MgC2 (space group P4_2/mnm), substitutional Fe impurity at the Mg site (Fe_Mg), 1/16 substitution by DFT (r2SCAN) → lattice constant a 3.926 Å, unit cell dimension c 4.859 Å, mean dopant-site bond length (CN = 2) 1.976 Å, volume change per atom -2.040 %